Calculated properties

* reaction Si2Cl6* → 2 SiCl3* on Si-terminated tetragonal MoSi2(112) precovered with 3.2 N(CH3)2 per nm², 1.24 nm² cell: r2SCAN+rVV10//rev-vdW-DF2 (remark: the same calculation in rev-vdW-DF2 missed its lab check on clean surfaces' barriers; DFT didn't follow the whole path; further bonds break past the saddle) activation barrier from the adsorbed reactant 1.98 eV, energy of the transition state relative to the gas-phase reactant 1.37 eV
* P substituting for Ti at the (101) twin boundary in C54 TiSi2, one solute atom per 0.80 nm², with a the shortest axis and c the longest: RPBE (remark: not checked against measurements) segregation energy from a substitutional site in bulk TiSi2 (negative if bound) (most stable site) -0.52 eV
* tetragonal (P42/nmc) Hf0.5Zr0.5O2 with La on 9.38% of the cation sites and V on 9.38% of the cation sites, stress-free, one quasi-random Hf13Zr13La3V3O64 cell: r2SCAN+rVV10 (remark: the tetragonal cell is distorted, and is tetragonal only on average) density 7.697 g/cm³, effective polar phonon frequency 240 cm-1
* cubic ordered In0.25Al0.75As in P-43m, No. 215, point defect Ru_Al, an ordered alloy: r2SCAN with HSE06 band edges (remark: a charge may not be stable) lowest stable charge -2 e
* free-standing wurtzite (P6_3mc) AlN(0001) slab with 7 cation layers, 2×2 cell, with 3 × (OH⁻ added on the positive face and H⁺ added on the negative face), doped with 1 Y for Al per 33 Å² cell, dopants in the outermost cation layer at the polarization's positive face: r2SCAN+rVV10 (remark: not checked against measurements; includes a lasting rearrangement of the host; sensitive to the arrangement of H) change on doping in the vacuum-level step (polarization's positive face minus polarization's negative face) -0.14 eV
* isolated Mg adatom on Nb(110): r2SCAN+rVV10 (remark: this method missed its lab check on metal adatoms) adsorption energy from the free atom (negative if bound) -2.034 eV
* amorphous ZrO2 film on amorphous Al2O3, O atom (bonded to 1 Al at 1.82 Å and 2 Zr at 2.09 to 2.11 Å; 2.4 Å from the defect's centre; at the interface) at an O vacancy (charge +1; spin moment 1 μB; 1.8 Å into the amorphous ZrO2 from the interface) in a stack: HSE06 ΔSCF (remark: atoms' shifts narrowly missed their lab check; one small model of the interface; the mean of any spin-split line) core-level O 1s binding-energy shift (relative to the same atom without the defect) 0.57 eV
* the reaction Ru(acac)3* → Ru(CH3C(O)CHC(CH2)O)(acac)2* + H* on Ru(10-15) precovered with 5.9 Al per nm², 1.69 nm² cell, acac: acetylacetonate: rev-vdW-DF2 (remark: this method missed its lab check on clean surfaces' barriers; it binds differently on the clean surface) energy of the transition state less that on the clean surface, both relative to the gas 2.35 eV
* wurtzite BeO in P63mc, F on O's site, net spin 0 μB at charge -1 and 1 μB at charge -2: HSE06 + one-dimensional multiphonon theory (remark: one charge is never the lowest (negative U); such values missed their lab check badly, and real capture can be far faster) direct multiphonon capture cross-section at 300 K (electron capture at charge -1) 3.9e-24 cm², direct multiphonon capture cross-section at 450 K (electron capture at charge -1) 2.6e-22 cm², direct multiphonon capture coefficient at 300 K (electron capture at charge -1) 6e-17 cm³/s, activation energy of the capture cross-section near 300 K (electron capture at charge -1) 0.28 eV
* hexagonal La2O3, Ge_La-Y_La pair, charge +1: r2SCAN (remark: such values missed their lab check) initial-state O 1s binding-energy shift from the perfect crystal (one atom 1.1 Å from the defect's centre) 0.92 eV, initial-state O 1s binding-energy shift from the perfect crystal (one atom 2.0 Å from the defect's centre) 0.93 eV, initial-state O 1s binding-energy shift from the perfect crystal (mean over 2 atoms 2.7 Å from the defect's centre) 0.14 eV, initial-state O 1s binding-energy shift from the perfect crystal (mean over 2 atoms 3.0 Å from the defect's centre) 1.04 eV, initial-state O 1s binding-energy shift from the perfect crystal (mean over 2 atoms 3.2 Å from the defect's centre) 0.16 eV, initial-state O 1s binding-energy shift from the perfect crystal (one atom 4.1 Å from the defect's centre) 0.23 eV
* non-crystalline In–Ga–Zn oxide with [In]:[Ga]:[Zn] = 4:1:1, O atom (bonded to 1 In and 2 Ga; to 2 In and 2 Ga without the defect; 1.93 Å from the defect) at an O vacancy (charge +2; the missing O was bonded to 2 In and 1 Ga; nearest metals In at 2.0 Å, Ga at 2.1 Å, In at 2.7 Å, Zn at 3.1 Å and Ga at 3.1 Å): LAK on r2SCAN geometries (remark: such values missed their lab check; a learned potential made the glass; the sign means little, as η is near 1) quadrupole coupling C_Q of ¹⁷O -3.72 MHz
* gas-phase dissociative ionization e⁻ + CrO2H(NMe2) → Cr(O)H(NMe2) + O⁺ + 2 e⁻: PBE0-D3(BJ)//ωB97X-D3(BJ) (remark: not checked against measurements; the double hybrid and the other functionals disagree) thermochemical threshold energy at 0 K 18.71 eV
* zinc-blende GaSb in F-43m, Sc on Ga's site, charge 0, atom: Sb with 3 Ga at 2.64 to 2.65 Å and 1 Sc at 2.81 Å, 2.8 Å from the defect: HSE06 ΔSCF on r2SCAN geometries (remark: such values missed their lab check, which had only other elements; one k-point can split like atoms by about 0.3 eV) core-level Sb 3d binding-energy shift (relative to the perfect crystal) -0.28 eV
* amorphous indium-gallium oxide (1:2 In:Ga), Ga atom (bonded to 4 O at 1.82 to 1.96 Å), defect-free, quenched sample 6: r2SCAN (remark: such values missed their lab check; a learned potential made the glass; the sign means little, as η is near 1) quadrupole coupling C_Q of ⁷¹Ga 32.1 MHz, field-gradient asymmetry η 0.98
* α-cristobalite SiO2(101) with 4.9 single silanols per nm², loss peak (mostly the antisymmetric C-H stretch of CH3 bonded to Si) in the infrared difference spectrum (after less before, reacting groups only, field normal to the surface, 20 cm-1 line width) of the step O-SiMe3* + HfCl4 → O-HfCl3* + SiMe3Cl (earlier: SiMe3(NMe2) binds at O-H and loses NMe2 as HNMe2), 1.6 nm² cell: r2SCAN+rVV10 (remark: such values missed their lab check in r2SCAN+rVV10; the product may have lower forms) harmonic wavenumber 3097 cm-1
* a-Si:H with C_H = 10 at.% (simulation cell: H12Si108), reaction Si-H + NH3 → Si-NH2 + H2 of one molecule with one Si-H bond, at one 1.5 Å bond picked as typical, with the attacked Si bonded to H at 1.50, Si at 2.35, Si at 2.36 and Si at 2.36 Å, and the leaving H to 1 Si: PBE0-D3(BJ) on r2SCAN+rVV10 geometries (remark: not checked against measurements; a learned potential made the glass; some cells of the glass have a lower form) energy of the molecule beside the bond before it reacts (relative to the free gas and the empty glass) 0.99 eV